Calculated properties

monoclinic InLi$_4$AsO$_6$ in C2, Li-on-In antisite (Li$_\text{In}$); r2SCAN with HSE06 band edges; number of singly occupied orbitals in the 0 charge state: 0.00; number of singly occupied orbitals in the -1 charge state: 1; number of singly occupied orbitals in the -2 charge state: 0.00